formula & space group & method & remark & result \\
\hline
tetragonal Pt$_{8}$Mg & I4/mmm, tetragonal & EAM (force field) & - & elastic constant C44 70.75 GPa; Poisson's ratio (Hill average) 0.396; longitudinal speed of sound in a polycrystal 4.038 km/s; transverse speed of sound in a polycrystal 1.673 km/s; elastic Debye temperature 227.1 K \\
hexagonal GaCr$_{3}$C$_{2}$ & P6$_{3}$/mmc, hexagonal & PET-OMat-S (machine-learned potential) & - & elastic constant C44 131.0 GPa; Poisson's ratio (Hill average) 0.235; longitudinal speed of sound in a polycrystal 7.075 km/s; transverse speed of sound in a polycrystal 4.165 km/s; elastic Debye temperature 630.6 K \\
trigonal VMo$_{2}$WSe$_{8}$ & P3m1, trigonal & r2SCAN+D3(BJ) & - & elastic constant C44 15.18 GPa; largest spin moment on one atom 1.080 μB; Poisson's ratio (Hill average) 0.223 \\
rhombohedral In$_{7}$As$_{5}$Sb$_{2}$ & R3m, rhombohedral & PET-OMAD-S+D3(BJ) (machine-learned potential) & - & elastic constant C44 20.37 GPa; Poisson's ratio (Hill average) 0.319; Vickers hardness (empirical estimate) 3.420 GPa; longitudinal speed of sound in a polycrystal 3.825 km/s; transverse speed of sound in a polycrystal 1.974 km/s; elastic Debye temperature 214.1 K \\
trigonal InNiTlF$_{6}$ & P312, trigonal & DFT-r2SCAN & - & elastic constant C44 13.89 GPa; largest spin moment on one atom 1.756 μB; Poisson's ratio (Hill average) 0.349; longitudinal speed of sound in a polycrystal 3.320 km/s; transverse speed of sound in a polycrystal 1.600 km/s; elastic Debye temperature 207.5 K \\
tetragonal FeScC$_{2}$ & P4/nmm, tetragonal & DFT-r2SCAN & doubtful & elastic constant C44 64.97 GPa; Poisson's ratio (Hill average) 0.265; longitudinal speed of sound in a polycrystal 7.735 km/s; transverse speed of sound in a polycrystal 4.376 km/s; elastic Debye temperature 665.2 K \\
tetragonal Al$_{2}$Co$_{3}$Ta & P4/mmm, tetragonal & MACE-MPA-0 (machine-learned potential) & - & elastic constant C44 93.77 GPa; Poisson's ratio (Hill average) 0.304; longitudinal speed of sound in a polycrystal 5.876 km/s; transverse speed of sound in a polycrystal 3.118 km/s; elastic Debye temperature 446.6 K \\
hexagonal MoTiN$_{2}$ & P6$_{3}$/mmc, hexagonal & PET-OMat-S (machine-learned potential) & - & elastic constant C44 201.6 GPa; Poisson's ratio (Hill average) 0.244; longitudinal speed of sound in a polycrystal 8.870 km/s; transverse speed of sound in a polycrystal 5.158 km/s; elastic Debye temperature 792.8 K \\
tetragonal Cu$_{5}$PdP & P4/mmm, tetragonal & PET-OMat-S (machine-learned potential) & - & elastic constant C44 46.07 GPa; Poisson's ratio (Hill average) 0.375; longitudinal speed of sound in a polycrystal 4.702 km/s; transverse speed of sound in a polycrystal 2.103 km/s; elastic Debye temperature 298.7 K \\
Ru3AgCu2 & P3m1 & MACE-MPA-0 (machine-learned potential) & - & elastic constant C44 56.39 GPa; Poisson's ratio (Hill average) 0.312; longitudinal speed of sound in a polycrystal 5.138 km/s; transverse speed of sound in a polycrystal 2.685 km/s; elastic Debye temperature 371.5 K \\
rhombohedral Al$_{2}$In$_{3}$N$_{2}$Sb$_{3}$ & R3m, rhombohedral & MACE-MPA-0 (machine-learned potential) & - & elastic constant C44 17.95 GPa; Poisson's ratio (Hill average) 0.371; longitudinal speed of sound in a polycrystal 3.829 km/s; transverse speed of sound in a polycrystal 1.736 km/s; elastic Debye temperature 199.7 K \\
Hf2CN4 & P-3m1 & PET-OMat-S+D3(BJ) (machine-learned potential) & - & elastic constant C44 16.16 GPa; Poisson's ratio (Hill average) 0.414; longitudinal speed of sound in a polycrystal 5.149 km/s; transverse speed of sound in a polycrystal 1.976 km/s; elastic Debye temperature 290.0 K \\